optB86b-vdW gives a bilayer of α-In2Se3 (fourfold side down) midway between AbBcA BaAcB and AbBcA CbBaC stacking (sites lettered from the bottom, anions in capitals) (remark: not checked against measurements; rough, as the gap is nearly or fully closed; a layer's own planes slip at some shifts, so it may keep its form only by symmetry; sensitive to the choice of valence shells) an energy relative to AbBcA BaAcB stacking of 21.73 meV per unit cell and a spacing of the atomic planes bounding the van der Waals gap of 3.115 Å.
r2SCAN+rVV10 predicts that a bilayer of α-In2Se3-type In2S3 (fourfold side down) in AbBcA AcCbA stacking (sites lettered from the bottom, anions in capitals) (remark: not checked against measurements; rough, as the gap is nearly or fully closed; a layer's own planes slip at some shifts, so it may keep its form only by symmetry) has an energy relative to AbBcA BaAcB stacking of 91.65 meV per unit cell, a spacing of the atomic planes bounding the van der Waals gap of 3.787 Å and an electrostatic potential of the top vacuum region relative to the bottom one of -3160.7 mV.